{"compound": "monoclinic Mg₁₀AlBi", "space_group": "#5", "method": "PBE", "calculated band gap [eV]": 0.0}
{"compound": "cubic InN", "space_group": "#216", "system": "+3% strain applied along the [110] axis", "method": "WC", "calculated band gap [eV]": 0.0, "measured": "unstrained InN (zincblende, F-43m): band gap = 0.61 eV (direct)"}
{"compound": "CaAu2Se4", "space_group": "I41/a", "system": "on the lattice of SrAu2Se4", "method": "PBEsol", "calculated band gap [eV]": 0.2}
{"compound": "monoclinic Nb₄SiCN₂", "space_group": "#12", "system": "(001) biaxial strain, ε = +3%", "method": "PBE", "calculated band gap [eV]": 0.0}
{"compound": "cubic Na₂S", "method": "PBE", "calculated band gap [eV]": 2.5}
{"compound": "GeSi3O8", "space_group": "P321", "system": "P321 order with 50% unlike pairs", "method": "PBE", "calculated band gap [eV]": 4.6}
{"compound": "trigonal Cu₂ZrP₂", "space_group": "#164", "system": "+1.2% strain applied along the [0001] axis", "method": "PBE", "calculated band gap [eV]": 0.0}
{"compound": "orthorhombic Ag₂PdSn", "space_group": "#25", "method": "PW91", "calculated band gap [eV]": 0.0}